{"compound": "low-density amorphous structure of InGaZnO₄ at 4.75 grams per cubic centimetre", "system": "O atom (bonded to 1 In, 1 Ga and 1 Zn at 1.87 to 2.07 Å), pristine structure from quench run 2", "method": "r²SCAN", "remark": "such values missed their lab check; a learned potential made the glass", "C_Q (e²qQ/h) of ¹⁷O [MHz]": 5.46, "asymmetry ηQ of the quadrupole coupling tensor": 0.78}